First-principles data

## aqueous conversion of [WO(C6H4O2)(C6H5O2)2] (distorted octahedral, singlet, ligand bound by 4 phenolic O and 1 phenolic OH, protonated at coordinated phenolic O and phenolic O) to [WO(C6H5O2)3(OH)] (octahedral, singlet, ligand bound by 3 phenolic O and 1 phenolic OH, protonated at coordinated phenolic O and phenolic O ×2), balanced by liquid water; ligand, in any protonation state: catecholate
LC-ωPBE-D3(BJ)/SMD//B3LYP-D4 with no outer waters results
remark: not checked against measurements
standard Gibbs energy difference (products − reactants) at 25 °C: 19.7 kJ mol⁻¹